Within PBEsol, ordered Si2.5Ge0.5N4 (Cc, monoclinic) (under biaxial strain of +2% in the (001) plane) is found to have a calculated band gap of 3.74 eV. Measurements on Ta2O5 (phase not stated) at ambient pressure find a band gap of 3.9 eV. Within LDA, Ta2O5 (Pmm2) (at 20 GPa) is found to have a calculated band gap of 2.09 eV. Within PBEsol, Al3BN6Sc2 (P3m1, trigonal) is found to have a calculated band gap of 2.17 eV. CGeSi2 (Pmn21, orthorhombic) (under biaxial strain of -2.25% in the (001) plane) was studied in PBE, where its calculated band gap equals 0.00 eV. Within PBE0@PBE, zinc silicon nitride (R3m, rhombohedral) is found to have a calculated band gap of 2.90 eV. Within PBE, Ni3PtSi4 (Pmc21, orthorhombic) (ε_[100] = +2%, uniaxial) is found to have a calculated band gap of 0.00 eV. O5SnW (I4mm, tetragonal) was studied in PBEsol, where its calculated band gap equals 2.19 eV. Li2HOCl (Pnma) was studied in HSE06@PBE, where its calculated band gap equals 6.97 eV. Within SCAN, ordered Hf0.5Ti0.5IrSi2 (Pm, monoclinic) (ε_[010] = -1%, uniaxial) is found to have a calculated band gap of 0.00 eV. ordered Ge1.5Si1.5N4 (Pm, monoclinic) was studied in HSE06@PBE, where its calculated band gap equals 4.82 eV. Hf3ZrO8 (Amm2) (+0.8% biaxial strain in the (001) plane) was studied in optB88-vdW, where its calculated band gap equals 4.31 eV. Within GW (G0W0 from PBEsol), α-beryllium sulfate is found to have a calculated band gap of 10.33 eV. Within GW (G0W0 from PBE), AlGa2Sb3 (P3m1, trigonal) is found to have a calculated band gap of 0.82 eV. Within LDA, Mg2TeS (P-4m2) is found to have a calculated band gap of 1.49 eV. Si2N2O (Cmc21) (-1% uniaxial strain along [001]) was studied in GW (G0W0 from PBE), where its calculated band gap equals 7.16 eV. Within PBE, Fe3MnNi12 (P4/mmm, tetragonal) (under biaxial strain of +1.6% in the (001) plane) is found to have a calculated band gap of 0.00 eV.